Computed values

Formula & Symmetry & System & Functional & Remark & Result \\
\hline
hydroxylated (0001) surface of hexagonal La$_{2}$O$_{3}$ with 10.0 OH groups per nm² & - & O atom (in CHO2; bonded to C, and to La of the surface; accepting 3 H bonds from O) of reacted HCOOH (split into CHO2 (on La) and H (on O)), surface coverage 0.83 nm⁻² & HSE06 ΔSCF on r2SCAN+rVV10 geometries & its lab check passed, but had no case like this; one of several forms of this termination; the surface is metastable, as it has a lower form; other products may be lower; a little less sure, as it converged slowly & binding energy E$_{b}$ of the oxygen 1s level with respect to the vacuum level of the surface without adsorbates (calibrated to one measured line) 535.08 eV \\
polar Pca2₁ phase of Hf$_{0.75}$Zr$_{0.25}$O$_{2}$ with 6.25 cat.% Ti & - & stress-free boundary conditions, one quasirandom Hf$_{23}$Zr$_{7}$Ti$_{2}$O$_{64}$ simulation cell, whole-cell polarization switching that swaps polar and spacer layers & PBEsol & the same calculation in r2SCAN+rVV10 missed its lab check; another path to the same state is lower; real films switch at far lower fields & homogeneous-switching coercive field from the path's steepest slope, forward 13.2 MV/cm; E$_{c}$,int from the path's maximum slope, backward direction 13.6 MV/cm \\
Ge(001)-(2×1) with all other surface sites capped by H & - & reaction CH3* + H* → CH4(g) (recombinative desorption) at facing atoms of two dimer rows (Ge-CH3 and Sn-H), 2.56 nm² surface cell & r2SCAN+rVV10 & - & TS distance between the C and H atoms that become bonded 1.49 Å; TS bond length of the Ge–C bond that is cleaved 2.41 Å; TS bond length of the Sn–H bond that is cleaved 1.97 Å; lower bound on the imaginary mode frequency at the first-order saddle point 1108 cm^-1 \\
dissociation of SiH$_{2}$I$_{2}$* into SiH$_{2}$I* and I* on the Si-terminated C54 TiSi$_{2}$(111) surface precovered with 10.3 Cl atoms/nm² & - & surface cell area 1.36 nm² & r2SCAN+rVV10//rev-vdW-DF2 & the same calculation in rev-vdW-DF2 missed its lab check on clean surfaces' barriers; the surface itself rearranges; the layer rearranges into a lower form than its reference; the layer has a lower arrangement that the search missed; the barrier may be too high, as the path starts above the reactants' lowest state; counts from the reactant's rearranged layer; the top may be too high, as its layer is in a higher form than the reactant's; may include a further rebuilding of the surface; no saddle was found on the path & forward barrier on the proposed reaction coordinate, measured from the adsorbed reactant 2.57 eV \\
fluorine incorporated in place of oxygen in an amorphous In-Zn-O network (In-to-Zn ratio of 2 to 1) & - & averaged over 3 sites with the defect anion coordinated by 2 In and 2 Zn, E$_{F}$ at the CBM, referenced to ½F$_{2}$ and ½O$_{2}$ & HSE06 & a learned potential made the glass; not checked against measurements; some sites trap no further electrons & energy required to form the defect in charge state +1 -1.53 eV \\
cubic Y$_{2}$O$_{3}$ & Ia$\bar{3}$, cubic & N–Ca complex (N$_\text{O}$–Ca$_\text{Y}$), charge +2, spin 1, on the Y site with 6 O at a mean 2.28 Å, about C1 symmetry, nucleus: N with 1 O at 1.26 Å, 1 Ca at 2.45 Å and 2 Y at 2.67 to 2.70 Å, part of the defect and with the most spin & PBEsol on HSE06 geometries & - & isotropic hyperfine parameter A$_{iso}$ of ¹⁴N 11.4 MHz; dipolar hyperfine coupling T of ¹⁴N (A∥ = A$_{iso}$ + 2T) -16.4 MHz; ¹⁴N NQCC 2.19 MHz; N↑ − N↓ in the atom's Voronoi cell 1.224 electrons \\
hexagonal WC & P$\bar{6}$m2, hexagonal & sulfur trapped by the tungsten vacancy, S neighboring 2 C, incl. W vacancy formation, μ_S from H$_{2}$S with H$_{2}$ as product, μ_W from pure W & PBEsol on rescaled r2SCAN geometries & not checked against measurements & E$_{sol}$ (no ZPE) 6.75 eV; ZPE-corrected solution energy (ZPE from r2SCAN) 6.67 eV \\
amorphous SiO2 with 4.1 OH per nm² & - & band of the symmetric Si-O stretch of O bonded to two Si (mixed with the skeletal bend at Si bonded to C, Cl and two O; the higher in wavenumber of 2 such; 3 modes per cell) at the reacting site after the step O-H* + O-Si(nPr)Cl2* → (O)2Si(nPr)Cl* + HCl (earlier: Si(nPr)Cl3 binds at O-H and loses Cl as HCl), 1.5 nm² cell & r2SCAN+rVV10 & not checked against measurements; one small patch, and a learned potential made the glass; the product may have lower forms; less sure, as it couples to atoms that were held & integrated IR absorption intensity per cell, polarised along the surface normal 6.7 km/mol \\
ZnGaInO$_{4}$ & - & O knock-on, layered, Ga/Zn-ordered structure, axes b < a < c, bonded to 3 In and 1 Zn, 182-atom cell at 0 K, kicked along [-0.12 -1 0.98], 48° from pointing at a bonded neighbour, on a line that passes 0.6 Å from the Ga atom 4.5 Å ahead, one trajectory after a recoil of 15.7 eV & HSE06 on r2SCAN geometries & not checked against measurements & stored defect energy after relaxation 6.07 eV \\
the reaction Rh(acac)(cod)* → Rh(CH3C(O)CHC(CH2)O)(cod)* + H* on Rh(211) precovered with 5.6 Al per nm² & - & 1.78 nm² cell, acac: acetylacetonate, cod: 1,5-cyclooctadiene & optB88-vdW//rev-vdW-DF2 & the same calculation in rev-vdW-DF2 missed its lab check on clean surfaces' barriers; it may split as it lands & activation energy from the adsorbed reactant 0.65 eV \\
TiO$_{2}$ in the rutile structure with Ti partially replaced by Be and W (1 and 1, respectively, in 16 formula units) & - & lowest-energy arrangement identified, unstressed, P1, a ≤ b in the ideal rutile setting, single-domain constant-strain response at 0 K & PBEsol & the same calculation in r2SCAN+rVV10 missed its lab check; the rutile cell is partly reconstructed; the rutile cell can't hold a distortion that may lower it; the cell is polar, so this may be a frozen ferroelectric's response; undoped rutile TiO2 comes out much too soft & c-axis relative permittivity between −1 and +1 MV/cm 178; induced polarization at 1 MV/cm in the stiffer direction along the c axis 14.93 μC/cm²; electrostatic energy density stored under a c-axis field of 1 MV/cm in the stiffer sense 6.41 J/cm³; electric polarisation induced by a 1 MV/cm field in the more polarisable sense of the c axis 16.38 μC/cm²; electrostatic energy density stored under a field of 1 MV/cm applied in the softer sense of the c axis 7.40 J/cm³ \\
a shorted capacitor of polar (Pca21) Hf0.5Zr0.5O2 (001) between Si-ended CoSi2(001) electrodes & - & 8 cation planes thick, ordered alloy, fluorite-type CoSi2 strained to fit the film, abrupt single-domain model, polarization counted from cubic fluorite, with 1/2 F added for each outermost cation at its top interface, polarized away from the top interface & PBEsol with a finer k-mesh on r2SCAN+rVV10 geometries & not checked against measurements; the electrode is strained by up to 5.1%; an electrode reconstructed; includes any change in the interface's reconstruction & energy change from the stoichiometric interface (relative to F2 at 0 K, uncorrected) -4.01 eV per F added \\